First-principles data

At the rev-vdW-DF2 level, neutral interstitial S in 2H-tin disulfide ((0001) biaxial strain ε = +1%, 27-atom cell, Sn-rich limit) (remark: doubtful: it includes the strain energy of another functional's geometry) shows a ΔE_f of 2.3 eV.

According to LAK, a neutral V vacancy in VCoNiSi3 (R3m) (24-atom cell, from the pure elements) (remark: doubtful: it includes the strain energy of another functional's geometry) has a ΔE_f of 2.5 eV.

According to r²SCAN, a neutral missing O atom (4-fold site) in ZrNbO4 (P-4m2, #115) (vs. pure elements, 24 atoms/cell) has a ΔE_f of 4.8 eV.

At the r²SCAN level, a neutral Zr-on-Ti antisite in ZrTi2N3 (P-3m1) (24-atom cell, from the pure elements) shows a ΔE_f of 0.2 eV.

According to MACE-MPA-0 (machine-learned potential), neutral N in an interstitial position in TiMoAl6 (C2/m, #12) (vs. pure elements, 24 atoms/cell) has a ΔE_f of -0.9 eV.

At the PBE level, a neutral missing Zr atom in ZrTiS4 (P21/m, #11) (vs. pure elements, 24 atoms/cell) (remark: doubtful: it includes the strain energy of another functional's geometry) shows a ΔE_f of 5.8 eV.

At the PBE level, a neutral Ni interstitial in Ti2CoNiSi8 (Cmmm) (24-atom cell, from the pure elements) shows a ΔE_f of -0.3 eV.

According to LDA, a neutral S vacancy (site 1 of 2) in a sheet of W4S3O5 (36-atom cell, from the pure elements) (remark: doubtful: it includes the strain energy of another functional's geometry) has a ΔE_f of 3.1 eV.